First-principles data

otherwise H-covered Si(110), band of the wag of NH2 bonded to Si (mixed with the motion of the slab's own bonds; one mode per cell) at the reacting site after the step NH3(g) → NH2* + H* (at two bonded surface atoms (bare Si and bare Si)), 1.3 nm² cell
functional: rev-vdW-DF2
remark: the product may have lower forms
harmonic wavenumber: 432 cm-1

amorphous SiO2 with 4.1 OH/nm², band of the torsion of OH bonded to Si (the lower in wavenumber of 2 such; 2 modes per cell) at the reacting site after the step O-SiHCl2* + H2O → O-SiHCl(OH)* + HCl (earlier: SiHCl3 binds at O-H and loses Cl as HCl), supercell cross-section 1.5 nm²
functional: rev-vdW-DF2
remark: such values missed their lab check in r2SCAN+rVV10; one small patch, and a learned potential made the glass; the product may have lower forms; less sure, as it couples to atoms that were held
harmonic wavenumber (intensity-weighted mean): 587 cm-1